Relaxed structures from a DFT study of interstitial H near the interface of nitrided SiO2 on Si0.75Ge0.25(110) strained to Si

They can include metastable forms and reference structures, such as a clean host or a free molecule. Learned potentials proposed many of the starting structures, and made any amorphous part.

A periodic cell (Ge24H5N8O68Si131, charge -1), relaxed in r2SCAN:
236
Lattice="10.8886 0 0 0 11.5491 0 -0.7137 -0.4219 31.6983" pbc="T T T"
Si 1.368 7.788 0.511
Si 2.551 5.659 0.66
Si 7.789 1.791 0.849
Si 8.002 5.531 0.922
Si 6.731 7.51 0.888
Si 2.84 9.552 0.874
Si 6.572 11.362 0.913
Si 7.991 9.479 1.01
Si 1.277 11.366 0.972
Si 2.385 1.901 1.076
Si 6.549 3.721 1.124
Si 1.103 3.866 1.087
Ge 10.821 7.625 2.603
Si 9.348 1.797 2.7
Si 3.816 5.744 2.698
Si 9.35 5.712 2.826
Ge 5.347 7.553 2.843
Si 3.83 1.767 2.928
Si 10.627 3.771 2.935
Si 3.996 9.514 2.879
Si 9.377 9.534 2.882
Si 5.262 11.445 2.866
Si 10.753 11.435 2.868
Ge 5.139 3.766 2.978
Si 7.989 1.823 4.668
Si 2.534 5.691 4.666
Si 1.171 7.587 4.705
Si 1.18 3.775 4.786
Si 6.658 3.766 4.82
Si 8.018 5.699 4.784
Si 6.637 7.574 4.842
Ge 2.559 9.511 4.787
Ge 8.009 9.52 4.835
Si 1.147 11.432 4.825
Si 6.624 11.475 4.781
Ge 2.515 1.809 4.877
Si 3.925 5.67 6.596
Ge 9.338 1.796 6.665
Si 5.319 3.777 6.742
Si 9.364 5.715 6.713
Si 5.268 7.595 6.746
Si 10.724 7.616 6.68
Si 10.72 11.415 6.735
Ge 3.949 1.83 6.829
Ge -0.15 3.778 6.752
Si 3.933 9.523 6.758
Si 9.376 9.525 6.787
Si 5.313 11.424 6.751
Ge 2.546 5.675 8.532
Si 1.167 7.621 8.64
Ge 1.177 -0.107 8.709
Si 6.645 -0.115 8.694
Si 7.995 1.793 8.657
Si 1.182 3.728 8.73
Si 6.655 3.711 8.657
Ge 7.988 5.686 8.664
Si 6.631 7.649 8.67
Si 2.565 9.497 8.679
Si 8.024 9.533 8.698
Si 2.545 1.837 8.765
Si 4.182 5.721 10.208
Si 9.316 1.796 10.62
Si -0.177 3.686 10.638
Ge 5.299 3.698 10.597
Si -0.151 7.632 10.608
Si 5.316 7.664 10.586
Si 3.852 9.48 10.647
Si -0.208 -0.115 10.667
Ge 5.234 -0.121 10.662
Si 3.843 1.82 10.709
Ge 9.388 5.671 10.656
Si 9.342 9.516 10.652
H 3.157 5.709 11.463
Si 7.932 1.786 12.538
Si 1.16 -0.141 12.582
Si 1.058 3.61 12.624
Si 6.589 3.692 12.592
Ge 7.929 5.66 12.63
Si 6.545 7.597 12.581
Si 1.05 7.666 12.635
Si 2.52 9.494 12.595
Ge 7.96 9.504 12.635
Si 6.573 -0.105 12.656
Si 2.52 1.768 12.655
Ge 2.216 5.632 12.874
Ge 9.226 1.768 14.54
Si -0.305 3.704 14.491
Si 5.212 3.651 14.478
Si 5.236 7.631 14.519
Si 3.872 9.54 14.532
Ge -0.201 -0.167 14.552
Si 5.265 -0.137 14.644
Si 3.843 1.752 14.621
Ge 3.916 5.64 14.575
Si 9.307 5.655 14.578
Si -0.274 7.6 14.562
Si 9.267 9.495 14.651
Si 1.065 3.708 16.358
Si 6.501 3.67 16.408
Si 2.449 5.583 16.418
Ge 1.233 7.608 16.421
Si 6.627 7.642 16.422
Si 2.393 1.802 16.514
Ge 7.872 5.622 16.508
Si 2.551 9.576 16.471
Si 1.078 -0.147 16.565
Ge 7.874 1.749 16.562
Si 8.022 9.508 16.653
Si 6.527 11.325 16.692
Si 3.872 5.634 18.213
Si 5.185 7.549 18.218
Si 5.176 3.714 18.309
Si -0.19 3.758 18.307
Si 9.398 5.687 18.325
Si -0.052 7.5 18.382
Si -0.277 -0.083 18.537
Si 3.711 1.782 18.451
Si 9.307 1.856 18.462
Si 3.767 9.368 18.474
Si 5.027 -0.119 18.565
Si 9.438 9.378 18.611
O 0.938 3.965 19.519
O 6.302 4.007 19.524
H 8.467 1.915 19.692
O 3.167 5.845 19.689
O 5.947 7.429 19.678
O 2.72 8.886 19.676
O 0.701 0.207 19.836
O 9.019 5.924 19.945
N 0.617 7.082 19.993
O 8.592 9.044 20.001
O 5.595 0.398 20.088
N 3.129 1.43 20.124
Si 1.634 1.041 20.849
Si 1.821 8.053 20.76
Si 4.59 1.29 21.049
Si 10.251 6.33 20.962
Si 1.029 3.902 21.142
Si 5.982 4.04 21.12
Si 3.419 5.673 21.278
Si 5.892 7.133 21.26
O 4.946 2.839 21.353
O 0.858 2.329 21.497
Si 8.521 8.46 21.516
N 5.168 5.545 21.557
O 1.079 9.229 21.611
O 2.489 4.404 21.684
N -0.244 4.871 21.812
O 7.39 7.331 21.763
O 7.328 3.575 21.918
N 2.784 7.151 21.94
O 9.808 7.559 21.937
O 1.99 0.111 22.111
O 5.1 8.304 22.069
O 8.297 9.758 22.433
O 4.647 0.649 22.527
O 8.23 0.91 22.544
Si 1.687 10.218 22.726
Si 7.795 2.433 23
Si 3.781 8.13 22.993
O 3.055 9.545 23.275
Si 10.003 4.5 23.378
Si 8.034 11.036 23.359
O 9.167 3.098 23.583
Si 5.497 0.767 23.898
O 6.465 2.115 23.939
O 8.983 5.655 23.867
O 0.632 10.422 23.898
O 6.521 11.053 23.953
O 0.477 4.472 24.269
O 4.234 7.582 24.456
O 9.038 10.893 24.61
O 6.76 6.87 24.717
O 4.406 0.692 25.101
Si -0.347 10.639 25.13
Si 8.163 6.179 25.163
Si 5.342 6.996 25.486
Si 0.935 5.205 25.628
O 0.797 6.841 25.585
O 4.845 5.53 25.895
O 9.054 7.323 25.873
O 0.069 0.421 25.958
O 2.408 4.663 26.033
H 7.873 5.068 26.078
O -0.206 9.326 26.075
Si -0.358 7.737 26.353
Si 4.146 -0.063 26.509
O 4.978 10.123 26.496
O -0.223 4.784 26.682
Si 3.846 4.696 26.817
O 5.564 7.749 26.918
O 2.619 11.075 26.917
O 4.65 3.296 27.026
Si -0.416 0.82 27.448
O 8.985 0.179 27.591
Si 5.639 9.195 27.631
O 4.745 0.82 27.713
O -0.424 2.402 27.686
O 7.164 9.694 27.842
O -0.252 7.457 27.943
Si -0.157 3.948 28.047
Si 4.864 2.308 28.298
O 3.606 5.339 28.289
Si 1.91 10.749 28.354
O 0.63 0.165 28.507
O 1.505 9.203 28.595
Si 8.225 10.676 28.557
O 1.308 4.169 28.668
O 9.653 4.559 29.081
O 4.83 9.242 29.062
O 6.227 2.302 29.167
Si 0.717 7.889 29.16
O 9.373 9.747 29.21
O 3.658 2.714 29.275
Si 2.35 5.228 29.32
O 1.789 6.725 29.433
O 2.979 11.066 29.543
O 7.458 0.006 29.674
O 8.626 2.406 29.958
Si 7.283 1.544 30.173
Si 4.024 10.027 30.252
Si 9.175 3.842 30.449
H 2.743 0.995 30.729
N -0.077 8.045 30.689
Si 9.71 9.369 30.744
Si 3.465 3.119 30.83
N 2.674 4.661 30.901
O 8.138 4.813 31.214
O 3.151 9.073 31.238
O 5 10.911 31.182
N 2.663 1.751 31.402
O -0.46 3.482 31.376
H 5.125 7.125 31.391
O 8.316 8.976 31.431
O -0.518 10.689 31.428
O 4.919 3.376 31.464

A periodic cell (Ge24H5N8O68Si131, charge -1), relaxed in r2SCAN:
236
Lattice="10.8886 0 0 0 11.5491 0 -0.7137 -0.4219 31.6983" pbc="T T T"
Si 1.354 7.778 0.502
Si 2.535 5.647 0.661
Si 7.773 1.78 0.852
Si 7.974 5.518 0.912
Si 6.702 7.498 0.882
Si 2.821 9.545 0.868
Si 6.556 11.35 0.911
Si 7.971 9.462 1
Si 1.252 11.354 0.971
Si 2.356 1.89 1.066
Si 6.525 3.705 1.127
Si 1.081 3.86 1.08
Ge 10.801 7.612 2.592
Si 9.327 1.784 2.701
Si 3.796 5.727 2.709
Si 9.325 5.701 2.814
Ge 5.322 7.541 2.841
Si 3.8 1.749 2.92
Si 10.604 3.761 2.925
Si 3.969 9.502 2.876
Si 9.355 9.518 2.875
Si 5.238 11.432 2.86
Si 10.73 11.421 2.869
Ge 5.115 3.747 2.98
Si 7.965 1.808 4.668
Si 2.509 5.677 4.679
Si 1.142 7.569 4.697
Si 1.154 3.759 4.778
Si 6.638 3.752 4.816
Si 7.995 5.684 4.774
Si 6.617 7.559 4.834
Ge 2.53 9.494 4.783
Ge 7.985 9.508 4.828
Si 1.11 11.413 4.834
Si 6.599 11.461 4.773
Ge 2.482 1.789 4.87
Si 3.903 5.657 6.604
Ge 9.299 1.787 6.676
Si 5.299 3.762 6.74
Ge 10.717 3.762 6.745
Si 9.336 5.694 6.704
Si 5.249 7.584 6.737
Si 10.697 7.596 6.669
Si 5.286 11.409 6.741
Si 10.681 11.399 6.75
Ge 3.921 1.815 6.819
Si 3.905 9.508 6.751
Si 9.339 9.5 6.789
Ge 2.542 5.664 8.561
Si 1.155 7.606 8.616
Si 7.951 1.785 8.666
Si 1.176 3.716 8.705
Si 6.618 3.709 8.671
Ge 7.974 5.669 8.666
Si 6.606 7.622 8.674
Si 2.546 9.485 8.677
Si 7.986 9.513 8.709
Ge 1.159 11.43 8.709
Si 6.617 11.416 8.682
Si 2.532 1.824 8.759
Si 3.989 5.709 10.436
Si 9.302 1.788 10.606
Si -0.182 3.668 10.609
Ge 5.256 3.718 10.621
Si -0.155 7.632 10.587
Si 5.285 7.624 10.603
Si 3.848 9.468 10.635
Si 9.331 9.508 10.648
Si -0.215 -0.12 10.67
Ge 5.233 -0.137 10.661
Si 3.844 1.803 10.693
Ge 9.381 5.661 10.657
H 3.03 5.742 11.583
Si 7.941 1.783 12.541
Si 1.17 -0.145 12.582
Si 2.529 1.759 12.643
Si 1.091 3.597 12.553
Si 6.6 3.687 12.582
Ge 7.936 5.657 12.638
Si 6.564 7.598 12.573
Si 1.066 7.68 12.581
Si 2.531 9.496 12.582
Ge 7.974 9.507 12.641
Si 6.584 -0.104 12.65
Ge 1.855 5.637 13.414
Ge 9.246 1.793 14.538
Si -0.254 3.723 14.458
Si 5.241 3.656 14.482
Si -0.249 7.615 14.537
Si 5.275 7.652 14.524
Si 3.888 9.548 14.527
Ge -0.193 -0.151 14.551
Si 5.278 -0.125 14.639
Si 3.857 1.763 14.618
Ge 3.977 5.657 14.554
Si 9.346 5.664 14.564
Si 9.286 9.507 14.66
Si 1.101 3.736 16.34
Si 6.527 3.684 16.41
Si 2.498 5.599 16.41
Ge 1.263 7.618 16.407
Si 6.662 7.661 16.428
Si 2.41 1.822 16.515
Ge 7.905 5.634 16.496
Si 2.569 9.591 16.471
Si 1.099 -0.13 16.557
Ge 7.897 1.762 16.558
Si 6.547 -0.207 16.69
Si 8.044 9.528 16.66
Si 3.891 5.653 18.221
Si 5.213 7.562 18.223
Si 5.198 3.736 18.311
Si -0.156 3.771 18.291
Si 9.432 5.7 18.313
Si 3.735 1.798 18.448
Si -0.019 7.516 18.373
Si -0.253 -0.069 18.535
Si 9.337 1.871 18.453
Si 3.792 9.381 18.471
Si 5.047 -0.104 18.565
Si 9.465 9.39 18.61
O 0.964 3.979 19.514
O 6.324 4.017 19.529
H 8.494 1.935 19.682
O 3.192 5.868 19.7
O 5.963 7.455 19.691
O 2.751 8.903 19.682
O 0.726 0.216 19.834
O 9.046 5.938 19.933
N 0.642 7.098 19.989
O 8.616 9.053 19.998
O 5.616 0.413 20.088
N 3.149 1.444 20.122
Si 1.655 1.054 20.847
Si 1.847 8.067 20.759
Si 4.609 1.304 21.048
Si 10.274 6.343 20.953
Si 1.049 3.914 21.136
Si 5.999 4.051 21.122
Si 3.439 5.687 21.285
Si 5.912 7.145 21.269
O 4.963 2.852 21.358
O 0.877 2.342 21.493
Si 8.541 8.466 21.511
N 5.189 5.556 21.564
O 1.102 9.242 21.611
O 2.507 4.417 21.687
N -0.227 4.882 21.806
O 7.414 7.336 21.764
O 7.343 3.583 21.923
N 2.804 7.165 21.946
O 9.83 7.569 21.933
O 2.008 0.125 22.112
O 5.125 8.311 22.091
O 8.308 9.763 22.428
O 4.664 0.659 22.526
O 8.241 0.914 22.545
Si 1.708 10.232 22.726
Si 7.809 2.438 23
Si 3.797 8.141 23.001
O 3.074 9.558 23.282
Si 10.015 4.505 23.367
Si 8.044 11.039 23.355
O 9.184 3.102 23.58
Si 5.511 0.772 23.897
O 6.48 2.119 23.943
O 8.994 5.659 23.86
O 0.652 10.435 23.9
O 6.533 11.057 23.955
O 0.488 4.475 24.264
O 4.237 7.585 24.466
O 9.05 10.891 24.606
O 6.762 6.863 24.72
O 4.416 0.693 25.101
Si -0.336 10.641 25.125
Si 8.171 6.178 25.156
Si 5.345 6.992 25.489
Si 0.938 5.204 25.625
O 0.804 6.84 25.585
O 4.845 5.527 25.902
O 9.059 7.326 25.867
O 0.068 0.422 25.962
O 2.407 4.659 26.041
H 7.888 5.066 26.072
O -0.195 9.326 26.071
Si -0.353 7.738 26.346
Si 4.144 -0.064 26.504
O 4.962 10.113 26.495
O -0.225 4.782 26.675
Si 3.845 4.692 26.822
O 5.568 7.742 26.923
O 2.614 11.084 26.913
O 4.649 3.292 27.032
Si -0.422 0.82 27.449
O 8.978 0.181 27.594
Si 5.63 9.191 27.63
O 4.747 0.813 27.712
O -0.43 2.402 27.69
O 7.152 9.7 27.838
O -0.249 7.454 27.937
Si -0.168 3.951 28.042
Si 4.855 2.3 28.3
O 3.601 5.331 28.296
Si 1.904 10.75 28.348
O 0.621 0.162 28.509
O 1.503 9.204 28.595
Si 8.216 10.675 28.554
O 1.291 4.178 28.675
O 9.63 4.556 29.069
O 4.821 9.236 29.062
O 6.214 2.296 29.178
Si 0.715 7.888 29.155
O 9.359 9.739 29.206
O 3.643 2.701 29.272
Si 2.342 5.228 29.323
O 1.791 6.73 29.439
O 2.973 11.066 29.539
O 7.452 -0.001 29.678
O 8.616 2.398 29.961
Si 7.273 1.535 30.176
Si 4.012 10.023 30.248
Si 9.155 3.841 30.439
H 2.715 0.984 30.718
N -0.089 8.036 30.682
Si 9.691 9.354 30.738
Si 3.442 3.105 30.826
N 2.663 4.654 30.905
O 8.108 4.804 31.203
O 3.137 9.074 31.237
O 4.988 10.908 31.179
N 2.629 1.74 31.391
O -0.477 3.497 31.368
H 5.095 7.115 31.386
O 8.297 8.95 31.423
O -0.549 10.673 31.436
O 4.894 3.348 31.469

A periodic cell (Ge24H5N8O68Si131, net moment 1 μB), relaxed in r2SCAN:
236
Lattice="10.8886 0 0 0 11.5491 0 -0.7137 -0.4219 31.6983" pbc="T T T"
Si 1.364 7.78 0.499
Si 2.542 5.649 0.653
Si 7.783 1.782 0.847
Si 7.985 5.522 0.912
Si 6.714 7.5 0.88
Si 2.831 9.546 0.866
Si 6.566 11.354 0.908
Si 7.979 9.466 1
Si 1.263 11.357 0.965
Si 2.366 1.892 1.065
Si 6.538 3.708 1.123
Si 1.092 3.862 1.082
Ge 10.812 7.616 2.595
Si 9.337 1.787 2.695
Si 3.807 5.731 2.698
Si 9.338 5.704 2.815
Ge 5.333 7.544 2.837
Si 3.813 1.754 2.919
Si 10.615 3.763 2.931
Si 3.983 9.505 2.874
Si 9.365 9.523 2.875
Si 5.25 11.436 2.86
Si 10.74 11.425 2.865
Ge 5.125 3.753 2.974
Si 7.975 1.813 4.662
Si 2.519 5.682 4.663
Si 1.157 7.577 4.7
Si 1.167 3.764 4.782
Si 6.648 3.757 4.811
Si 8.007 5.689 4.772
Si 6.628 7.564 4.831
Ge 2.545 9.5 4.78
Ge 7.996 9.512 4.826
Si 1.129 11.418 4.824
Si 6.611 11.466 4.774
Ge 2.497 1.796 4.868
Si 3.915 5.663 6.584
Ge 9.32 1.787 6.662
Si 5.308 3.766 6.734
Si 9.35 5.703 6.702
Si 5.258 7.59 6.733
Si 10.71 7.607 6.675
Si 3.919 9.515 6.749
Si 5.301 11.416 6.746
Si 10.703 11.405 6.736
Ge 3.933 1.82 6.819
Ge 10.726 3.767 6.75
Si 9.356 9.513 6.781
Ge 2.538 5.668 8.529
Si 1.161 7.616 8.633
Ge 1.166 -0.114 8.704
Si 7.985 1.788 8.655
Si 1.178 3.718 8.722
Si 6.646 3.704 8.651
Ge 7.98 5.678 8.657
Si 6.623 7.64 8.661
Si 2.557 9.494 8.674
Si 8.009 9.527 8.7
Si 6.631 11.427 8.691
Si 2.538 1.829 8.758
Si 4.139 5.708 10.251
Si 9.315 1.796 10.613
Si -0.18 3.692 10.636
Ge 5.295 3.694 10.602
Si -0.158 7.628 10.609
Si 5.31 7.655 10.59
Si 3.847 9.476 10.639
Si -0.21 -0.117 10.666
Ge 5.231 -0.125 10.665
Si 3.837 1.813 10.7
Ge 9.373 5.669 10.654
Si 9.335 9.514 10.652
H 3.126 5.712 11.48
Si 7.94 1.79 12.54
Si 1.165 -0.133 12.58
Si 1.065 3.62 12.621
Si 6.596 3.696 12.591
Ge 7.937 5.665 12.634
Si 6.552 7.598 12.582
Si 1.049 7.682 12.632
Si 2.53 9.505 12.597
Ge 7.964 9.511 12.639
Si 6.577 -0.098 12.655
Si 2.527 1.776 12.659
Ge 2.211 5.653 12.912
Ge 9.236 1.774 14.54
Si -0.298 3.713 14.501
Si 5.222 3.655 14.485
Si 5.249 7.647 14.526
Si 3.883 9.553 14.534
Ge -0.189 -0.156 14.554
Si 5.279 -0.124 14.648
Si 3.85 1.757 14.629
Ge 3.936 5.649 14.584
Si 9.316 5.665 14.582
Si -0.27 7.615 14.572
Si 9.273 9.508 14.653
Si 1.078 3.716 16.363
Si 6.514 3.684 16.414
Si 2.462 5.592 16.427
Ge 1.247 7.62 16.425
Si 6.641 7.657 16.428
Si 2.404 1.811 16.523
Ge 7.886 5.636 16.515
Si 2.566 9.588 16.474
Si 1.088 -0.138 16.568
Ge 7.889 1.766 16.566
Si 6.543 -0.21 16.695
Si 8.038 9.52 16.66
Si 3.889 5.642 18.221
Si 5.199 7.559 18.227
Si 5.189 3.722 18.318
Si -0.178 3.77 18.314
Si 9.412 5.698 18.331
Si -0.037 7.509 18.39
Si -0.267 -0.074 18.545
Si 3.723 1.79 18.459
Si 9.321 1.866 18.468
Si 3.781 9.377 18.481
Si 5.041 -0.108 18.572
Si 9.453 9.385 18.622
O 0.951 3.974 19.519
O 6.316 4.014 19.526
H 8.471 1.926 19.69
O 3.177 5.854 19.688
O 5.962 7.438 19.681
O 2.725 8.895 19.669
O 0.718 0.216 19.833
O 9.031 5.935 19.945
N 0.628 7.09 19.995
O 8.603 9.047 20.001
O 5.61 0.41 20.088
N 3.142 1.432 20.124
Si 1.833 8.064 20.765
Si 1.647 1.048 20.854
Si 10.261 6.338 20.969
Si 4.603 1.297 21.055
Si 1.039 3.911 21.146
Si 5.994 4.046 21.125
O 4.952 2.849 21.346
Si 3.43 5.682 21.28
Si 5.904 7.14 21.266
O 0.868 2.337 21.493
Si 8.53 8.466 21.523
N 5.179 5.552 21.554
O 1.092 9.241 21.61
O 2.501 4.412 21.682
N -0.237 4.877 21.811
O 7.405 7.333 21.763
O 7.336 3.576 21.92
N 2.798 7.161 21.937
O 9.821 7.57 21.938
O 2.002 0.118 22.113
O 5.112 8.311 22.07
O 8.298 9.767 22.429
O 4.66 0.655 22.529
O 8.236 0.913 22.549
Si 1.699 10.226 22.733
Si 7.803 2.436 23.006
Si 3.794 8.137 22.998
O 3.068 9.552 23.276
Si 10.01 4.503 23.381
Si 8.04 11.04 23.364
O 9.176 3.102 23.584
Si 5.505 0.771 23.906
O 6.471 2.12 23.943
O 8.991 5.66 23.864
O 0.644 10.43 23.903
O 6.528 11.057 23.96
O 0.488 4.474 24.265
O 4.241 7.581 24.456
O 9.047 10.888 24.611
O 6.765 6.867 24.718
O 4.408 0.693 25.103
Si -0.339 10.639 25.134
Si 8.17 6.18 25.164
Si 5.347 6.992 25.488
Si 0.941 5.203 25.627
O 0.804 6.839 25.583
O 4.847 5.526 25.895
O 9.061 7.325 25.872
O 0.069 0.422 25.964
O 2.411 4.658 26.038
H 7.883 5.067 26.077
O -0.194 9.325 26.077
Si -0.35 7.735 26.35
Si 4.143 -0.065 26.509
O 4.964 10.114 26.494
O -0.223 4.781 26.676
Si 3.85 4.692 26.818
O 5.566 7.743 26.92
O 2.615 11.082 26.918
O 4.654 3.292 27.028
Si -0.419 0.821 27.453
O 8.982 0.18 27.595
Si 5.634 9.192 27.628
O 4.75 0.812 27.713
O -0.426 2.402 27.692
O 7.156 9.699 27.836
O -0.242 7.448 27.94
Si -0.161 3.95 28.043
Si 4.862 2.301 28.297
O 3.608 5.334 28.292
Si 1.905 10.751 28.353
O 0.623 0.163 28.514
O 1.505 9.204 28.6
Si 8.22 10.673 28.553
O 1.299 4.177 28.673
O 9.642 4.559 29.075
O 4.827 9.239 29.062
O 6.221 2.296 29.176
Si 0.722 7.886 29.156
O 9.363 9.736 29.206
O 3.652 2.704 29.271
Si 2.35 5.229 29.319
O 1.798 6.729 29.445
O 2.975 11.067 29.544
O 7.458 -0.003 29.68
O 8.623 2.4 29.961
Si 7.282 1.536 30.169
Si 4.019 10.025 30.247
Si 9.163 3.842 30.44
H 2.728 0.985 30.721
N -0.082 8.037 30.686
Si 9.699 9.355 30.737
Si 3.453 3.108 30.824
N 2.67 4.654 30.902
O 8.118 4.808 31.206
O 3.15 9.074 31.241
O 4.994 10.91 31.181
N 2.646 1.741 31.395
O -0.477 3.494 31.379
H 5.102 7.115 31.388
O 8.309 8.952 31.429
O -0.539 10.675 31.434
O 4.905 3.356 31.47

A periodic cell (Ge24H5N8O68Si131, charge +1), relaxed in r2SCAN:
236
Lattice="10.8886 0 0 0 11.5491 0 -0.7137 -0.4219 31.6983" pbc="T T T"
Si 1.352 7.775 0.494
Si 2.523 5.642 0.66
Si 7.768 1.775 0.851
Si 7.958 5.514 0.909
Si 6.685 7.492 0.884
Si 2.814 9.544 0.864
Si 6.551 11.347 0.907
Si 7.957 9.453 1
Si 1.238 11.348 0.968
Si 2.335 1.886 1.06
Si 6.517 3.696 1.132
Si 1.07 3.86 1.084
Ge 10.794 7.608 2.592
Si 9.316 1.782 2.7
Si 3.78 5.724 2.724
Si 9.316 5.698 2.812
Ge 5.307 7.537 2.844
Si 3.783 1.745 2.917
Si 10.593 3.758 2.935
Si 3.96 9.5 2.877
Si 9.344 9.512 2.876
Si 5.225 11.431 2.857
Si 10.715 11.416 2.869
Ge 5.097 3.743 2.982
Si 7.949 1.807 4.662
Si 2.493 5.677 4.701
Si 1.129 7.571 4.703
Si 1.143 3.758 4.786
Si 6.623 3.753 4.812
Si 7.982 5.683 4.768
Si 6.604 7.556 4.834
Ge 2.52 9.493 4.781
Ge 7.967 9.507 4.823
Si 1.096 11.404 4.832
Si 6.585 11.46 4.769
Ge 2.463 1.784 4.867
Si 3.892 5.665 6.634
Ge 9.298 1.78 6.658
Si 5.271 3.757 6.73
Si 9.322 5.697 6.699
Si 5.235 7.589 6.737
Si 10.671 7.607 6.668
Si 3.894 9.51 6.747
Si 5.28 11.408 6.742
Si 10.666 11.389 6.747
Ge 3.907 1.805 6.812
Ge 10.7 3.76 6.752
Si 9.306 9.5 6.79
Si 6.654 3.708 8.61
Ge 2.48 5.671 8.577
Si 1.115 7.632 8.624
Si 2.52 1.825 8.747
Si 7.977 1.772 8.659
Si 1.144 3.705 8.726
Ge 7.971 5.688 8.671
Si 6.566 7.612 8.683
Si 2.539 9.495 8.672
Si 7.966 9.503 8.723
Ge 1.143 11.43 8.704
Si 6.61 11.416 8.686
Si 9.312 1.789 10.616
Ge 5.483 3.378 10.641
Si -0.19 3.687 10.646
Si 3.665 5.993 10.598
Si -0.175 7.642 10.618
Si 5.264 7.666 10.638
Si 3.824 9.497 10.645
Si -0.215 -0.121 10.671
Si 3.791 1.737 10.707
Ge 9.373 5.67 10.657
Si 9.314 9.517 10.657
Ge 5.247 11.401 10.676
H 4.58 4.751 10.809
Si 1.16 -0.118 12.587
Si 7.992 1.75 12.571
Si 1.134 3.695 12.58
Ge 2.425 5.712 12.598
Ge 7.948 5.672 12.635
Si 6.548 7.598 12.604
Si 1.079 7.675 12.615
Si 2.526 9.528 12.608
Si 6.585 -0.106 12.675
Si 2.52 1.792 12.684
Si 6.669 3.658 12.668
Ge 7.972 9.504 12.65
Ge 9.307 1.789 14.547
Si -0.238 3.749 14.478
Si 5.223 3.663 14.503
Ge 3.935 5.664 14.509
Si 5.258 7.653 14.548
Si 3.894 9.561 14.537
Ge -0.161 -0.161 14.573
Si 3.862 1.758 14.642
Si 9.333 5.673 14.585
Si -0.238 7.61 14.569
Si 5.292 -0.119 14.662
Si 9.302 9.502 14.65
Si 1.103 3.731 16.364
Si 6.534 3.699 16.419
Si 2.497 5.598 16.39
Ge 1.273 7.621 16.426
Si 6.664 7.669 16.436
Si 2.418 1.818 16.533
Ge 7.907 5.647 16.519
Si 2.588 9.592 16.479
Si 1.11 -0.137 16.584
Ge 7.926 1.791 16.557
Si 6.581 -0.194 16.692
Si 8.069 9.525 16.659
Si 3.922 5.648 18.203
Si 5.225 7.569 18.235
Si 5.211 3.724 18.324
Si -0.16 3.783 18.314
Si 9.432 5.709 18.335
Si -0.013 7.514 18.393
Si 3.742 1.794 18.465
Si 9.343 1.878 18.47
Si 3.805 9.385 18.484
Si -0.252 -0.068 18.557
Si 5.07 -0.098 18.574
Si 9.475 9.389 18.628
O 0.968 3.984 19.515
O 6.338 4.017 19.526
H 8.482 1.943 19.683
O 3.192 5.858 19.661
O 5.984 7.449 19.686
O 2.735 8.91 19.657
O 0.734 0.223 19.837
O 9.05 5.946 19.943
N 0.647 7.1 19.994
O 8.62 9.045 19.997
O 5.633 0.42 20.086
N 3.161 1.427 20.122
Si 1.849 8.079 20.764
Si 1.665 1.054 20.861
Si 10.279 6.347 20.974
Si 4.622 1.301 21.06
Si 1.054 3.921 21.145
Si 6.008 4.052 21.127
O 4.961 2.857 21.336
Si 3.446 5.693 21.26
Si 5.924 7.145 21.272
O 0.887 2.347 21.488
N 5.192 5.559 21.541
Si 8.545 8.472 21.526
O 1.109 9.255 21.608
O 2.518 4.425 21.666
N -0.223 4.884 21.81
O 7.426 7.33 21.762
O 7.346 3.579 21.924
N 2.82 7.172 21.919
O 9.841 7.583 21.938
O 2.016 0.127 22.121
O 5.134 8.316 22.075
O 8.299 9.776 22.419
O 4.677 0.66 22.531
O 8.243 0.917 22.551
Si 1.714 10.233 22.74
Si 7.812 2.439 23.014
Si 3.811 8.141 22.997
O 3.085 9.555 23.273
Si 10.019 4.508 23.382
Si 8.046 11.043 23.366
O 9.188 3.105 23.583
Si 5.514 0.774 23.915
O 6.479 2.125 23.948
O 8.998 5.665 23.859
O 0.661 10.431 23.912
O 6.537 11.061 23.967
O 0.497 4.478 24.264
O 4.246 7.573 24.452
O 9.058 10.88 24.606
O 6.765 6.858 24.72
O 4.411 0.694 25.106
Si -0.331 10.638 25.139
Si 8.174 6.177 25.163
Si 5.348 6.986 25.491
Si 0.942 5.201 25.633
O 0.807 6.837 25.588
O 4.841 5.525 25.905
O 9.062 7.325 25.871
O 0.064 0.422 25.971
O 2.406 4.652 26.051
H 7.894 5.059 26.071
O -0.189 9.323 26.082
Si -0.349 7.734 26.352
Si 4.136 -0.064 26.511
O 4.949 10.11 26.495
O -0.228 4.777 26.675
Si 3.845 4.691 26.829
O 5.563 7.741 26.922
O 2.606 11.088 26.921
O 4.65 3.292 27.041
Si -0.428 0.821 27.458
O 8.972 0.181 27.602
Si 5.622 9.19 27.628
O 4.745 0.809 27.719
O -0.436 2.402 27.703
O 7.142 9.703 27.838
O -0.243 7.444 27.943
Si -0.175 3.952 28.045
Si 4.851 2.297 28.304
O 3.598 5.33 28.305
Si 1.895 10.753 28.354
O 0.611 0.16 28.521
O 1.499 9.205 28.61
Si 8.208 10.672 28.554
O 1.28 4.185 28.689
O 9.621 4.559 29.073
O 4.816 9.235 29.066
O 6.205 2.294 29.192
Si 0.717 7.885 29.159
O 9.346 9.729 29.21
O 3.637 2.697 29.278
Si 2.339 5.23 29.328
O 1.794 6.733 29.467
O 2.964 11.068 29.549
O 7.451 -0.009 29.69
O 8.613 2.395 29.973
Si 7.272 1.53 30.171
Si 4.007 10.024 30.245
Si 9.14 3.846 30.437
H 2.702 0.977 30.721
N -0.096 8.032 30.689
Si 9.677 9.344 30.738
Si 3.431 3.098 30.827
N 2.656 4.649 30.915
O 8.086 4.804 31.204
O 3.139 9.077 31.249
O 4.981 10.908 31.184
N 2.617 1.733 31.395
O -0.504 3.514 31.39
H 5.065 7.106 31.399
O 8.29 8.93 31.435
O -0.572 10.664 31.448
O 4.879 3.338 31.486
